formula  symmetry  functional  remark  magnetization M [Bohr magnetons per atom]
orthorhombic BaCe2O4  Cmcm  DFT (r2SCAN)  the magnetic order is undecided  0.0
tetragonal Mn4VN5  I4/m  DFT (r2SCAN)  -  0.0